First-principles data

crystal, symmetry, system, theory, remark, E_form [eV]
rock-salt strontium monosulfide, Fm-3m, "neutral H interstitial defect (Hᵢ), 32-atom cell, S-rich", r2SCAN+D3(BJ)-ATM, -, 1.97
ordered PtS₀.₈Se₀.₆Te₀.₆, P1, "neutral Pt vacancy (V_{Pt}) (next to 2 S, 2 Se and 2 Te), 30-atom cell, from the pure elements", r2SCAN+D3(BJ)-ATM+SOC, doubtful: it includes the strain energy of another functional's geometry, 2.13